First-principles data

monoclinic Y2RhSi2 (yttrium rhodium silicide) (C2/m), neutral antisite Y on the Rh sublattice (Y_Rh), 30-atom cell, chemical potentials of the pure elements by vdW-DF-cx (remark: doubtful: it includes the strain energy of another functional's geometry) => formation energy 2.6 eV
trigonal GaBPSb (P3m1), neutral antisite Sb on the B sublattice (Sb_B), 36-atom cell, chemical potentials of the pure elements by r2SCAN+rVV10 => formation energy 3.0 eV
tetragonal Hf3In4 intermetallic (P4/mbm) by DFT-LDA => mean density of states in a window of roughly ±0.4 eV centred on E_F 0.707 states/eV per atom
PdBiTe (P213), neutral H interstitial, 24-atom cell, from the pure elements by SCAN+rVV10 (remark: doubtful: it includes the strain energy of another functional's geometry) => formation energy 0.6 eV
monoclinic Ba4Zn3CdO4S4 (Cm) by GW (G₀W₀@PBEsol) => calculated band gap 3.4 eV
chalcopyrite CuAlS2 (I-42d) by HSE06 hybrid DFT => calculated width of the largest electronic gap close to E_F 3.145 eV, calculated energy separation between the highest filled and lowest empty states 3.145 eV [experiment: band gap 3.58 eV (single crystal, A exciton series limit, low temperature, exciton reflectivity)]
monoclinic Nb2Te3 (niobium telluride) (C2/m) by DFT (PBEsol) => mean separation ⟨d⟩ between tellurium and its 4 closest neighbors 2.809 Å
orthorhombic BaCaGe (barium calcium germanide) (Pnma) by GW (G₀W₀@r2SCAN) => calculated width of the largest electronic gap close to E_F 0.689 eV, calculated energy separation between the highest filled and lowest empty states 0.689 eV
tetragonal Rb2MgCl2Br2 (I4/mmm) by r2SCAN+rVV10 => harmonic mean of the directional hole effective masses 1.980 m_e
tetragonal BaCu2Sb2 (barium copper antimonide) (P4/nmm) by HSE06 hybrid DFT => calculated band gap 0.0 eV
tetragonal IrCo2Al3 intermetallic (P4/mmm), neutral antisite Al on the Co sublattice (Al_Co), 24-site supercell by r2SCAN meta-GGA => mean density of states in a window of roughly ±0.4 eV centred on E_F 0.265 states/eV per atom, spin polarisation near the Fermi level 23.94 %, cell spin magnetic moment 3.986 Bohr magnetons, maximum atom-resolved spin moment 0.895 Bohr magnetons
orthorhombic Ca2SnO4 (calcium tin oxide) (Pbam), (1 0 0) slab, slab thickness = 8.6 Å by HSE12s => calculated lowest direct band-gap energy E_dir 3.228 eV [experiment: bulk Ca2SnO4 (Pbam): band gap 5.05 eV]
trigonal Ba2Ca7 intermetallic (P-31m), Hf atom occupying a Ca lattice site (Hf_Ca) (next to 6 Ba and 6 Ca), dopant: Hf, 4.76% by r2SCAN meta-GGA => mean density of states in a window of roughly ±0.4 eV centred on E_F 1.288 states/eV per atom
tetragonal ZrTa2Fe3 intermetallic (P4/mmm) by SevenNet-l3i5 (machine-learned potential) => heat of formation -0.3 eV/atom
DyAgTe2 (P-421m), (001) surface, 4.7 Å film by DFT (PBEsol) => spin polarisation near the Fermi level -88.39 %, maximum atom-resolved spin moment 4.793 Bohr magnetons
tetragonal HfPdCuSi2 (hafnium palladium copper silicide) (I-4m2), (1 0 0) slab, slab thickness = 3.8 Å by PET-OMat-S (machine-learned potential) => surface formation energy 1.7 J/m2
Li2LaYTe4 (P2/m), Zn substituting for Li (site 2 of 2), 1 in 8 by PET-OMAD-S+D3(BJ) (machine-learned potential) => energy of substitution 1.9 eV
monoclinic Ti2V3C4 (titanium vanadium carbide) (C2/m), (0 0 1) slab, slab thickness = 19.0 Å by r2SCAN meta-GGA => mean density of states in a window of roughly ±0.2 eV centred on E_F 0.545 states/eV per atom
tetragonal Cu8Sn intermetallic (I4/mmm), (1 0 0) slab, slab thickness = 7.8 Å by DFT-LDA (remark: doubtful: it includes the strain energy of another functional's geometry) => surface formation energy 1.7 J/m2
CoRh4PtNi2 (Cm) by DFT (PBEsol) => net magnetic moment μ 0.6 Bohr magnetons per atom
tetragonal Y3Ni2Zn intermetallic (P4/mmm), (1 0 1) slab, slab thickness = 6.5 Å by HISS => mean density of states in a window of roughly ±0.2 eV centred on E_F 0.572 states/eV per atom
orthorhombic CeGaO3 (cerium gallium oxide) (Pnma), (0 0 1) slab, slab thickness = 8.1 Å by PBEsol+SOC => calculated band gap 0.0 eV
BiInO3 (R3c), (11-20) surface, 11.7 Å film by HSE06 hybrid DFT => calculated lowest direct band-gap energy E_dir 3.698 eV
hexagonal Ti4InBiN2 (titanium indium bismuth nitride) (P-6m2), B atom occupying a N lattice site (B_N), 1 out of 8 by r2SCAN+rVV10 => energy of substitution 2.2 eV
tetragonal MoCuAl2 intermetallic (P4/mmm), neutral Cu vacancy (V_Cu), 32-atom cell, chemical potentials of the pure elements by r2SCAN meta-GGA => formation energy 1.4 eV
monoclinic Sc2HfSiO7 (Cm) by HSE06 hybrid DFT => calculated width of the largest electronic gap close to E_F 6.416 eV, calculated energy separation between the highest filled and lowest empty states 6.416 eV
Ti5Te4 (I4/m), (101) surface, 6.9 Å film by DFT (PBEsol) => E_vac − E_F 3.7 eV
rhombohedral CaSc2MoO6 (calcium scandium molybdenum oxide) (R3), neutral antisite Sc on the Mo sublattice (Sc_Mo), 40-atom cell, chemical potentials of the pure elements by HSE06 hybrid DFT (remark: doubtful: it includes the strain energy of another functional's geometry) => formation energy -5.0 eV
(11-20) trigonal HgZnSeTe surface (P3m1), slab thickness = 6.4 Å by HISS => electron affinity 3.7 eV
cubic FrCdCl3 (francium cadmium chloride) (Pm-3m), Li atom occupying a Cd lattice site (Li_Cd), 1 out of 8 by AM05+U (remark: doubtful) => cell spin magnetic moment 0.996 Bohr magnetons
(1 0 0) tetragonal Hg2Zn3S4Se surface (I-4m2), slab thickness = 7.9 Å by Stillinger-Weber (force field) => surface formation energy 0.9 J/m2
Nb3In (Pm-3n), Re substituting for Nb, 1 in 24 by DFT (PBEsol) => energy of substitution 0.2 eV